DFT results

ordered AuIn1.5Ga0.5 (#115), start: r²SCAN by G0W0@r²SCAN → inelastic lifetime τ of 2 eV electrons in the G0W0 approximation 15.0 fs, G0W0 electron inelastic mean free path at 2 eV 14.5 nm, hot-hole lifetime at 2 eV (G0W0) 8.7 fs, G0W0 hole inelastic mean free path at 2 eV 9.9 nm, G0W0 electron inelastic mean free path at 5 eV 3.5 nm
Ag2LiSb (#139) by G0W0@r²SCAN → inelastic lifetime τ of 2 eV electrons in the G0W0 approximation 9.4 fs, G0W0 electron inelastic mean free path at 2 eV 9.7 nm, G0W0 electron inelastic mean free path at 5 eV 2.7 nm, hot-hole lifetime at 2 eV (G0W0) 10.5 fs, G0W0 hole inelastic mean free path at 2 eV 9.5 nm
B33 NiZr, start: r²SCAN by G0W0@r²SCAN → inelastic lifetime τ of 2 eV electrons in the G0W0 approximation 4.9 fs, G0W0 electron inelastic mean free path at 2 eV 1.9 nm, hot-hole lifetime at 2 eV (G0W0) 8.2 fs, G0W0 hole inelastic mean free path at 2 eV 1.2 nm, G0W0 electron inelastic mean free path at 5 eV 0.6 nm
Cu5Te4 (Pmm2), start: r²SCAN by G0W0@r²SCAN → inelastic lifetime τ of 2 eV electrons in the G0W0 approximation 17.1 fs, G0W0 electron inelastic mean free path at 2 eV 7.4 nm, hot-hole lifetime at 2 eV (G0W0) 4.3 fs, G0W0 hole inelastic mean free path at 2 eV 0.6 nm, G0W0 electron inelastic mean free path at 5 eV 1.2 nm
AcTe2S (#63), start: r²SCAN by G0W0@r²SCAN → inelastic lifetime τ of 2 eV electrons in the G0W0 approximation 14.6 fs, G0W0 electron inelastic mean free path at 2 eV 15.1 nm, G0W0 electron inelastic mean free path at 5 eV 3.4 nm
AlBiSe2 (#166) by G0W0@r²SCAN → inelastic lifetime τ of 2 eV electrons in the G0W0 approximation 10.7 fs, G0W0 electron inelastic mean free path at 2 eV 6.6 nm, G0W0 electron inelastic mean free path at 5 eV 4.3 nm, hot-hole lifetime at 2 eV (G0W0) 15.7 fs, G0W0 hole inelastic mean free path at 2 eV 9.3 nm
Au2SnSb (P-6m2) by G0W0@r²SCAN → inelastic lifetime τ of 2 eV electrons in the G0W0 approximation 11.3 fs, G0W0 electron inelastic mean free path at 2 eV 13.5 nm, G0W0 electron inelastic mean free path at 5 eV 1.9 nm, hot-hole lifetime at 2 eV (G0W0) 9.4 fs, G0W0 hole inelastic mean free path at 2 eV 7.3 nm
SnHg2 (#164) by G0W0@r²SCAN → inelastic lifetime τ of 2 eV electrons in the G0W0 approximation 10.7 fs, G0W0 electron inelastic mean free path at 2 eV 15.7 nm, G0W0 electron inelastic mean free path at 5 eV 3.5 nm, hot-hole lifetime at 2 eV (G0W0) 9.5 fs, G0W0 hole inelastic mean free path at 2 eV 10.2 nm
NaPtHg (F-43m), start: r²SCAN by G0W0@r²SCAN → inelastic lifetime τ of 2 eV electrons in the G0W0 approximation 8.5 fs, G0W0 electron inelastic mean free path at 2 eV 7.7 nm, hot-hole lifetime at 2 eV (G0W0) 2.5 fs, G0W0 hole inelastic mean free path at 2 eV 0.4 nm, G0W0 electron inelastic mean free path at 5 eV 1.4 nm
Au4Pt (#87) by G0W0@r²SCAN → inelastic lifetime τ of 2 eV electrons in the G0W0 approximation 12.9 fs, G0W0 electron inelastic mean free path at 2 eV 18.3 nm, G0W0 electron inelastic mean free path at 5 eV 4.2 nm, hot-hole lifetime at 2 eV (G0W0) 5.9 fs, G0W0 hole inelastic mean free path at 2 eV 1.4 nm
Pd3Se4 (C2/m), start: r²SCAN by G0W0@r²SCAN → inelastic lifetime τ of 2 eV electrons in the G0W0 approximation 2.7 fs, G0W0 electron inelastic mean free path at 2 eV 0.9 nm, hot-hole lifetime at 2 eV (G0W0) 5.9 fs, G0W0 hole inelastic mean free path at 2 eV 1.9 nm, G0W0 electron inelastic mean free path at 5 eV 2.5 nm
WTi (#227) by G0W0@r²SCAN → inelastic lifetime τ of 2 eV electrons in the G0W0 approximation 5.2 fs, G0W0 electron inelastic mean free path at 2 eV 3.1 nm, G0W0 electron inelastic mean free path at 5 eV 0.6 nm, hot-hole lifetime at 2 eV (G0W0) 3.5 fs, G0W0 hole inelastic mean free path at 2 eV 0.9 nm
W3Nb (#71) by G0W0@r²SCAN → inelastic lifetime τ of 2 eV electrons in the G0W0 approximation 18.6 fs, G0W0 electron inelastic mean free path at 2 eV 13.4 nm, G0W0 electron inelastic mean free path at 5 eV 1.7 nm, hot-hole lifetime at 2 eV (G0W0) 11.9 fs, G0W0 hole inelastic mean free path at 2 eV 5.2 nm
LiSb2 (Fm-3m) by G0W0@r²SCAN → inelastic lifetime τ of 2 eV electrons in the G0W0 approximation 7.2 fs, G0W0 electron inelastic mean free path at 2 eV 9.8 nm, G0W0 electron inelastic mean free path at 5 eV 2.9 nm, hot-hole lifetime at 2 eV (G0W0) 7.5 fs, G0W0 hole inelastic mean free path at 2 eV 10.0 nm
ScHfTe3 (Imm2), start: r²SCAN by G0W0@r²SCAN → inelastic lifetime τ of 2 eV electrons in the G0W0 approximation 1.9 fs, G0W0 electron inelastic mean free path at 2 eV 0.5 nm, hot-hole lifetime at 2 eV (G0W0) 12.0 fs, G0W0 hole inelastic mean free path at 2 eV 4.1 nm, G0W0 electron inelastic mean free path at 5 eV 1.0 nm
L12 Al3Sc by G0W0@r²SCAN → inelastic lifetime τ of 2 eV electrons in the G0W0 approximation 11.0 fs, G0W0 electron inelastic mean free path at 2 eV 5.6 nm, G0W0 electron inelastic mean free path at 5 eV 1.1 nm, hot-hole lifetime at 2 eV (G0W0) 10.1 fs, G0W0 hole inelastic mean free path at 2 eV 7.6 nm
TiHgS2 (#194), start: r²SCAN by G0W0@r²SCAN → inelastic lifetime τ of 2 eV electrons in the G0W0 approximation 2.6 fs, G0W0 electron inelastic mean free path at 2 eV 0.5 nm, hot-hole lifetime at 2 eV (G0W0) 6.1 fs, G0W0 hole inelastic mean free path at 2 eV 2.9 nm, G0W0 electron inelastic mean free path at 5 eV 1.5 nm
TaHf3N4 (#221) by G0W0@r²SCAN → inelastic lifetime τ of 2 eV electrons in the G0W0 approximation 5.7 fs, G0W0 electron inelastic mean free path at 2 eV 3.6 nm, G0W0 electron inelastic mean free path at 5 eV 1.2 nm, hot-hole lifetime at 2 eV (G0W0) 5.3 fs, G0W0 hole inelastic mean free path at 2 eV 5.3 nm
Bi2SnSb2 (#166) by G0W0@r²SCAN → inelastic lifetime τ of 2 eV electrons in the G0W0 approximation 8.9 fs, G0W0 electron inelastic mean free path at 2 eV 12.7 nm, G0W0 electron inelastic mean free path at 5 eV 2.6 nm, hot-hole lifetime at 2 eV (G0W0) 7.4 fs, G0W0 hole inelastic mean free path at 2 eV 8.2 nm
CdCu (#221) by G0W0@r²SCAN → inelastic lifetime τ of 2 eV electrons in the G0W0 approximation 24.6 fs, G0W0 electron inelastic mean free path at 2 eV 26.1 nm, G0W0 electron inelastic mean free path at 5 eV 6.3 nm, hot-hole lifetime at 2 eV (G0W0) 17.8 fs, G0W0 hole inelastic mean free path at 2 eV 12.8 nm
TaSi2 (I4/mmm) by G0W0@r²SCAN → inelastic lifetime τ of 2 eV electrons in the G0W0 approximation 17.1 fs, G0W0 electron inelastic mean free path at 2 eV 13.4 nm, G0W0 electron inelastic mean free path at 5 eV 2.5 nm, hot-hole lifetime at 2 eV (G0W0) 8.9 fs, G0W0 hole inelastic mean free path at 2 eV 5.2 nm
Ag2ScCa (#123), start: r²SCAN by G0W0@r²SCAN → inelastic lifetime τ of 2 eV electrons in the G0W0 approximation 3.8 fs, G0W0 electron inelastic mean free path at 2 eV 0.7 nm, hot-hole lifetime at 2 eV (G0W0) 3.4 fs, G0W0 hole inelastic mean free path at 2 eV 2.0 nm, G0W0 electron inelastic mean free path at 5 eV 0.3 nm
SnAg3 (#139) by G0W0@r²SCAN → inelastic lifetime τ of 2 eV electrons in the G0W0 approximation 13.7 fs, G0W0 electron inelastic mean free path at 2 eV 15.9 nm, G0W0 electron inelastic mean free path at 5 eV 3.8 nm, hot-hole lifetime at 2 eV (G0W0) 13.1 fs, G0W0 hole inelastic mean free path at 2 eV 12.8 nm
Hf3ScC4 (#221) by G0W0@r²SCAN → inelastic lifetime τ of 2 eV electrons in the G0W0 approximation 17.3 fs, G0W0 electron inelastic mean free path at 2 eV 17.0 nm, G0W0 electron inelastic mean free path at 5 eV 3.3 nm, hot-hole lifetime at 2 eV (G0W0) 5.3 fs, G0W0 hole inelastic mean free path at 2 eV 1.5 nm